Computed values

With r²SCAN, we obtain for ordered MgS0.5Se0.25Te0.25 (space group P4mm, tetragonal) an a-axis length of 3.866 angstrom, a lattice constant c of 11.14 angstrom, a volumetric mass density of 3.671 g/cc, a ⟨d_NN⟩ of 2.565 angstrom and an average bond length from Mg to its 6 closest atoms of 2.758 angstrom. Calculations on the Co_Mn defect in Mn2Al (space group I4/mmm, tetragonal) (1 in 18) with r²SCAN yield an a-axis length of 2.770 angstrom, a lattice constant c of 8.820 angstrom, a mean distance between the dopant and its 8 nearest neighbours of 2.428 angstrom and a relative change in volume per atom of -0.099 %. With r²SCAN, we obtain for the Nb_V defect in Y2VO5 (space group C2/c, monoclinic) (1 in 4) an a-axis length of 15.23 angstrom, a b-axis length of 6.762 angstrom, a lattice constant c of 10.27 angstrom, a mean distance between the dopant and its 4 nearest neighbours of 1.879 angstrom and a relative change in volume per atom of 0.492 %. Calculations on the Be_N defect in CN (space group Pnnm, orthorhombic) (12.5% Be) with r²SCAN yield an a-axis length of 3.826 angstrom, a b-axis length of 5.407 angstrom, a lattice constant c of 2.422 angstrom, a mean distance between the dopant and its 3 nearest neighbours of 1.697 angstrom and a relative change in volume per atom of 1.703 %. With r²SCAN, we obtain for Sr2Ga2Ge (space group C2/m, monoclinic) an a-axis length of 12.09 angstrom, a b-axis length of 4.239 angstrom, a lattice constant c of 11.48 angstrom, a volumetric mass density of 4.747 g/cc, a ⟨d_NN⟩ of 2.807 angstrom and a β angle of the conventional unit cell of 112.9 °. With r²SCAN, we obtain for Li12Cu3Se2Br13 (space group Cm, monoclinic) (far pair) an a-axis length of 6.940 angstrom, a b-axis length of 12.31 angstrom, a lattice constant c of 17.15 angstrom and a closest separation of the Se atom pair of 7.177 angstrom. With r²SCAN, we obtain for fcc Fe (space group Fm-3m, cubic) an a-axis length of 3.647 angstrom. When Fe (Fm-3m) is measured, a = 3.65 Å (fcc, phase stable above 912 C). Calculations on the Ga_Hg defect (site 1 of 2) in ordered Mg0.25Hg0.75Se (space group I-42m, tetragonal) (1 in 12) with r²SCAN yield an a-axis length of 6.113 angstrom, a lattice constant c of 12.26 angstrom, a mean distance between the dopant and its 4 nearest neighbours of 2.464 angstrom and a relative change in volume per atom of -0.349 %. With r²SCAN, we obtain for the Re_Rh defect in CsCl-type RhAl (1 in 16) an a-axis length of 2.981 angstrom, a mean distance between the dopant and its 8 nearest neighbours of 2.563 angstrom and a relative change in volume per atom of 0.365 %. Calculations on Zr3Pd4Ge2Si2 (space group C2/m, monoclinic) with r²SCAN yield an a-axis length of 7.912 angstrom, a b-axis length of 13.31 angstrom and a lattice constant c of 4.003 angstrom. With r²SCAN, we obtain for In2GaSb3 (space group P21, monoclinic) an a-axis length of 4.513 angstrom, a b-axis length of 7.455 angstrom and a lattice constant c of 11.97 angstrom. With r²SCAN, we obtain for the S_As defect (site 1 of 2) in In4NAs3 (space group Amm2, orthorhombic) (1 in 12) an a-axis length of 4.114 angstrom, a b-axis length of 8.240 angstrom, a lattice constant c of 11.69 angstrom, a mean distance between the dopant and its 4 nearest neighbours of 2.660 angstrom and a relative change in volume per atom of -0.225 %. Calculations on La2Rh3PdSn2 (space group P3m1, trigonal) with r²SCAN yield an a-axis length of 4.555 angstrom and a lattice constant c of 9.528 angstrom. With HSE06, we obtain for the Ti_Sb defect in LiTl2SbCl6 (space group C2/m, monoclinic) (1 in 4) an a-axis length of 12.61 angstrom, a b-axis length of 7.261 angstrom, a lattice constant c of 7.331 angstrom, a mean distance between the dopant and its 6 nearest neighbours of 2.439 angstrom and a relative change in volume per atom of -1.805 %. Calculations on the Bi_Sn defect (next to 6 S) in NbSnS3Se (space group P3m1, trigonal) (1 in 6) with r2SCAN+D3(BJ) yield an a-axis length of 3.579 angstrom, a lattice constant c of 23.96 angstrom, a mean distance between the dopant and its 6 nearest neighbours of 2.686 angstrom and a relative change in volume per atom of 1.213 %. With r²SCAN, we obtain for Al4C3 (space group C2/m) (remark: doubtful: a label or description may not fit the structure that was computed) an a-axis length of 5.776 angstrom, a b-axis length of 3.334 angstrom and a lattice constant c of 8.528 angstrom.